Relaxed structures from a DFT study of interstitial H near the interface of SiO2 on relaxed Si0.25Ge0.75(001)

They can include metastable forms and reference structures, such as a clean host or a free molecule. Learned potentials proposed many of the starting structures, and made any amorphous part.

A periodic cell (Ge140H9O144Si132, charge -1), relaxed in HSE06:
425
Lattice="11.2212 11.2212 0 -11.2212 11.2212 0 0.0683 0.5976 30.4881" pbc="T T T"
O -0.661 5.57 0.099
O -0.659 16.794 0.106
O -0.076 0.304 0.358
O -0.081 11.529 0.362
Ge 1.669 7.415 0.487
O -5.835 9.286 0.457
O 5.386 9.288 0.453
O -7.633 11.105 0.458
O 3.588 11.107 0.453
Ge -4.541 12.391 0.504
Ge 6.683 12.394 0.487
Ge 1.671 18.637 0.493
Si 4.8 4.819 0.728
Si -4.533 6.375 0.742
Si 4.799 16.041 0.726
Si -4.532 17.597 0.745
Si 0.979 1.472 0.805
Si -1.134 10.365 0.831
Si 10.091 10.364 0.829
Si 0.976 12.695 0.808
Si -1.584 4.492 0.89
Si -1.581 15.716 0.899
Si -5.335 8.367 1.724
Si 5.886 8.369 1.721
Si -8.456 11.588 1.823
Si 2.766 11.59 1.82
Ge 2.904 5.809 1.872
Ge 5.677 14.15 1.922
Ge -5.551 14.151 1.933
Ge 2.905 17.027 1.877
Ge 0.101 8.635 1.963
Ge -2.875 11.407 2.034
Ge 8.347 11.413 2.02
Ge 0.099 19.855 1.968
Ge -0.162 3.033 2.094
Ge -0.159 14.256 2.104
Ge -2.9 5.742 2.328
Ge -2.901 16.968 2.336
Ge 1.453 4.399 3.327
Ge -6.932 7.268 3.282
Ge 4.289 7.27 3.277
Ge -4.165 9.815 3.324
Ge 7.06 9.824 3.312
Ge -9.638 10.019 3.317
Ge 1.583 10.02 3.313
Ge -7.054 12.826 3.331
Ge 4.176 12.829 3.319
Ge 1.458 15.621 3.34
Ge -1.361 7.268 3.422
Ge -1.36 18.493 3.434
Ge -1.512 1.603 3.507
Ge -1.513 12.824 3.515
Ge -4.207 15.408 3.591
Ge 7.015 15.407 3.584
Ge 0.039 0.141 4.74
Ge -5.627 11.309 4.69
Ge 5.592 11.308 4.68
Ge 0.046 11.363 4.74
Si 2.82 3.008 4.755
Ge -5.649 5.753 4.782
Ge 0.032 5.782 4.775
Ge 5.571 5.76 4.781
Si -8.313 8.617 4.757
Si -2.742 8.604 4.827
Si 2.913 8.622 4.751
Si 8.474 8.623 4.825
Si 2.842 14.225 4.753
Ge 0.024 16.994 4.788
Si -2.782 2.937 4.989
Si -2.782 14.161 4.997
Ge 1.438 1.592 6.135
Ge -4.16 7.166 6.148
Ge 1.473 7.222 6.125
Ge 7.07 7.177 6.135
Ge 1.451 12.823 6.123
Ge 1.469 18.437 6.133
Si -1.36 4.379 6.199
Si 4.167 4.371 6.152
Si -6.99 9.972 6.152
Si -1.359 9.977 6.153
Si 4.234 9.976 6.151
Si 9.863 9.982 6.164
Ge -4.225 12.707 6.2
Ge 6.996 12.705 6.19
Si -1.366 15.594 6.219
Si 4.178 15.592 6.167
Ge -5.592 8.594 7.544
Ge 5.633 8.595 7.534
Ge 2.849 11.378 7.542
Ge -5.673 14.177 7.539
Ge 0.03 2.984 7.571
Ge -2.759 5.762 7.581
Ge 2.825 5.772 7.563
Ge 0.026 8.599 7.56
Ge -2.761 11.31 7.575
Ge 8.469 11.341 7.58
Ge -8.374 11.372 7.551
Ge 0.033 14.179 7.567
Ge 5.588 14.186 7.55
Ge -2.786 16.982 7.58
Ge 2.817 16.982 7.575
Ge 0.017 19.81 7.57
Ge -4.251 15.578 8.948
Ge -1.381 1.577 8.992
Ge 1.445 4.358 9.005
Ge -7.004 7.198 8.974
Ge -1.393 7.202 9.006
Ge 4.217 7.207 8.974
Ge 7.058 9.945 8.996
Ge -9.766 9.965 8.999
Ge -4.183 9.952 9.008
Ge 1.462 9.969 9.001
Ge -1.349 12.725 8.961
Ge -7.017 12.784 9.021
Ge 4.2 12.805 9.011
Ge 1.426 15.572 9.011
Ge 7.051 15.553 8.986
Ge -1.398 18.403 9.011
H -1.575 15.415 9.175
Si -2.467 14.481 10.107
Ge 0 5.744 10.399
Ge 5.579 5.759 10.38
Si -8.342 8.606 10.401
Si -2.79 8.593 10.399
Si 2.857 8.586 10.393
Ge 0.031 11.35 10.423
Ge -5.528 11.431 10.436
Ge 5.644 11.38 10.395
Si -8.373 14.215 10.405
Si 2.84 14.218 10.407
Si 8.471 14.19 10.388
Ge 0.013 16.977 10.426
Ge 5.611 16.98 10.376
Si -2.787 19.804 10.4
Ge 0.03 22.599 10.412
Ge -3.982 12.965 11.637
Si -6.951 9.991 11.735
Si 4.244 9.964 11.748
Si -1.41 21.183 11.734
Si -1.397 4.333 11.773
Ge -4.195 7.186 11.773
Ge 1.454 7.156 11.761
Si -1.424 9.966 11.753
Ge -9.758 12.832 11.8
Ge 1.45 12.836 11.803
Ge 7.083 12.818 11.791
Si -7.005 15.581 11.78
Si -1.35 15.589 11.845
Si 4.213 15.594 11.765
Ge -4.191 18.387 11.769
Ge 1.478 18.398 11.75
Ge -2.796 5.726 13.144
Ge -0.042 8.547 13.087
Ge -8.295 11.39 13.143
Ge -2.772 11.407 13.139
Ge 2.909 11.387 13.143
Ge -5.518 14.244 13.113
Ge -0.027 19.774 13.084
Ge 0.02 3.013 13.219
Ge 2.83 5.713 13.208
Ge -5.633 8.591 13.189
Ge 5.589 8.571 13.184
Ge 8.491 11.363 13.182
Ge 5.655 14.281 13.159
Ge -2.797 16.948 13.174
Ge 2.834 16.947 13.209
Ge 0.028 14.229 13.259
Ge 1.397 9.959 14.414
Ge 1.406 21.189 14.409
Ge -1.384 7.092 14.551
Ge 4.133 7.199 14.635
Ge -4.115 9.934 14.562
Ge 7.092 9.916 14.573
Ge -6.86 12.843 14.555
Ge -1.39 12.802 14.633
Ge 4.341 12.828 14.573
Ge 9.845 12.822 14.634
Ge -1.381 18.33 14.553
Ge 4.138 18.429 14.635
Ge 1.451 4.345 14.728
Ge 1.466 15.57 14.739
Ge -4.238 15.668 14.676
Ge 7.002 15.682 14.681
Si -2.709 8.531 15.929
Si 2.656 8.605 15.924
Ge 0.094 11.347 15.944
Si -2.705 19.757 15.94
Si 2.658 19.833 15.925
Ge 0.104 22.574 15.94
Ge -5.456 11.372 15.979
Ge 5.762 11.367 15.987
Si -8.316 14.099 16.028
Si 2.906 14.101 16.047
Si -2.792 14.24 15.984
Si 8.429 14.24 15.988
Ge 0.013 5.816 16.132
Ge 5.568 5.928 16.136
Ge 0.016 17.047 16.131
Ge 5.57 17.155 16.138
Ge -7.442 10.389 17.024
Ge 3.773 10.382 17.026
Si -0.905 9.515 17.101
Si -9.162 12.1 17.109
Si 2.053 12.093 17.115
Si -0.902 20.748 17.103
Si 0.824 7.833 17.256
Si -4.006 12.777 17.334
Si 7.214 12.775 17.337
Si 0.825 19.064 17.256
Si -4.152 7.39 17.424
Si 7.064 7.389 17.425
Si -6.95 15.526 17.374
Si 4.282 15.527 17.382
Ge -1.312 4.204 17.486
Ge -1.312 15.429 17.48
H -0.297 3.162 17.978
H -0.29 14.394 17.973
O -2.814 12.138 18.301
O 8.412 12.143 18.301
O -3.469 6.279 18.387
O -3.469 17.502 18.386
O 3.3 5.068 18.502
O -4.721 8.546 18.462
O 6.499 8.548 18.463
H -7.25 10.038 18.497
H 3.972 10.031 18.498
Si -5.671 13.899 18.527
Si 5.553 13.897 18.536
O 3.312 16.298 18.506
O -1.33 9.956 18.636
O -1.315 21.192 18.64
O 1.864 12.047 18.776
O -9.358 12.057 18.77
O 1.017 7.705 18.908
O 1.015 18.938 18.909
O -6.859 12.849 18.963
O 4.363 12.847 18.964
Si -2.334 5.499 19.223
Si -2.332 16.722 19.22
Si -2.212 11.089 19.372
Si 9.015 11.097 19.375
O 0.902 5.223 19.662
Si -8.289 12.82 19.712
Si 2.931 12.822 19.711
O 0.908 16.454 19.655
Si 2.391 4.63 19.766
O -1.272 6.599 19.785
Si 2.394 15.856 19.762
O -1.271 17.823 19.784
O 2.287 3.052 19.887
Si 6.666 9.164 19.949
O 2.282 14.276 19.865
O -5.006 14.405 19.915
O 6.224 14.39 19.926
Si 0.327 6.705 19.974
Si -4.559 9.16 19.95
O -3.504 10.374 20.043
O 7.723 10.376 20.039
Si 0.328 17.933 19.972
O -3.065 4.822 20.51
O -6.002 9.694 20.489
O 5.225 9.703 20.489
O -1.248 11.836 20.465
O 9.973 11.846 20.471
O -3.064 16.045 20.508
O -4.074 8.011 21.003
O 7.15 8.017 21.003
Si -4.508 15.486 20.98
Si 6.717 15.479 20.987
O -5.629 16.648 21.056
O 5.591 16.636 21.061
O 2.996 5.148 21.159
O -8.022 12.21 21.168
O 3.196 12.226 21.173
O 2.995 16.358 21.162
O 3.994 7.525 21.278
O 3.993 18.736 21.281
O 0.666 7.157 21.484
O 0.667 18.379 21.483
Si 4.236 5.989 21.709
Si -6.787 9.001 21.733
Si 4.438 9.009 21.731
Si 4.234 17.2 21.713
Si -0.648 11.475 21.934
Si 10.575 11.479 21.938
O -8.08 9.834 22.199
O 3.145 9.844 22.195
O -1.147 9.963 22.174
O -10.258 11.466 22.178
O 0.962 11.464 22.174
O -1.146 21.187 22.171
Si -8.651 11.349 22.366
Si 2.569 11.356 22.365
O -4.363 14.716 22.38
O 6.867 14.713 22.388
Si -4.28 8.003 22.609
Si 6.943 8.008 22.609
O -5.671 8.805 22.918
O 5.552 8.809 22.917
O -1.295 12.472 23.022
O 9.927 12.472 23.028
Si 0.507 6.909 23.066
Si 0.508 18.133 23.066
O -4.327 6.493 23.165
O -4.324 17.718 23.163
O 4.22 5.84 23.317
O 4.218 17.052 23.322
O -0.201 5.495 23.385
O -3.064 8.686 23.369
O 8.158 8.691 23.369
O -0.199 16.719 23.387
Si -1.547 9.153 23.495
Si -1.546 20.377 23.494
O -0.464 8.005 23.722
O -0.463 19.229 23.721
O 1.929 6.999 23.809
O -8.112 11.876 23.8
O 3.104 11.88 23.801
O 1.931 18.223 23.807
Si -4.639 14.275 23.899
Si 6.584 14.272 23.906
O -6.006 13.441 24.052
O 5.214 13.441 24.053
O -3.482 13.245 24.344
Si -1.874 13.184 24.346
O -1.345 3.461 24.364
O 7.738 13.239 24.353
Si 9.347 13.183 24.352
O -1.338 14.682 24.362
Si 3.209 6.308 24.492
Si 3.207 17.529 24.493
Si -1.082 5.003 24.646
Si -1.08 16.225 24.647
Si -4.049 5.926 24.659
Si -4.049 17.149 24.656
O -2.451 5.838 24.833
O -1.553 10.075 24.783
O -4.655 15.646 24.782
O 6.569 15.644 24.788
O -2.451 17.056 24.832
O -1.551 21.301 24.781
Si -7.124 12.604 24.861
Si 4.094 12.606 24.861
O 2.804 5.013 25.349
O 3.932 7.388 25.445
O 2.796 16.239 25.355
O 3.933 18.61 25.443
O -4.697 6.987 25.709
O 6.524 6.988 25.707
O -1.404 12.443 25.707
O 9.821 12.444 25.712
O -8.008 13.669 25.681
O 3.212 13.672 25.68
O -6.456 11.583 25.943
O 4.759 11.582 25.941
O -0.25 5.163 26.012
Si -0.994 10.912 26
Si 10.231 10.912 26.001
O -0.252 16.386 26.014
O 0.618 10.775 26.108
O 0.622 21.995 26.107
Si 3.229 3.878 26.405
Si -6.03 7.596 26.438
Si 5.192 7.595 26.438
Si 3.225 15.102 26.406
O -5.996 9.163 26.859
O 5.224 9.162 26.859
O -6.563 15.421 27.076
O 4.656 15.424 27.074
Si -6.705 10.587 27.212
Si 4.512 10.585 27.21
O -1.636 10.306 27.355
O 9.589 10.301 27.354
O -8.311 10.438 27.363
O 2.906 10.433 27.362
Si -9.792 11.027 27.492
Si 1.426 11.026 27.493
O 2.192 3.838 27.615
Si -0.49 5.082 27.597
O 2.191 15.058 27.618
Si -0.49 16.302 27.6
O 5.013 6.718 27.785
O -9.894 12.601 27.792
O 1.33 12.599 27.794
O 5.009 17.942 27.785
O -1.992 5.582 27.952
O -1.992 16.802 27.957
O -0.273 3.559 28.143
O -0.275 14.776 28.14
Si -5.979 16.393 28.221
Si 5.239 16.395 28.219
O 0.582 6.093 28.279
O -4.419 15.987 28.341
O 6.8 15.99 28.335
O 0.583 17.308 28.285
Si 1.18 2.863 28.381
Si 1.178 14.083 28.383
O 5.038 11.161 28.648
Si -0.916 9.755 28.693
O 0.642 10.231 28.663
O -6.181 11.161 28.652
Si -0.911 20.973 28.692
O 0.646 21.452 28.662
O -0.871 8.158 28.854
O -0.866 19.376 28.854
Si -3.151 5.437 29.067
Si -3.149 16.656 29.074
Si 0.177 7.083 29.5
Si 0.18 18.301 29.504
O -3.689 6.831 29.742
H -3.792 13.538 29.742
H 7.425 13.54 29.721
O -6.697 16.204 29.654
O 4.523 16.205 29.652
O -3.688 18.051 29.745
O 1.564 2.823 29.94
O -1.718 10.384 29.935
O 9.507 10.381 29.934
O 1.559 14.046 29.942
O -2.555 4.477 30.247
Si -6.114 11.329 30.292
Si 5.106 11.33 30.287
O -2.551 15.7 30.255
H 2.74 9.028 30.427
H 2.742 20.249 30.432
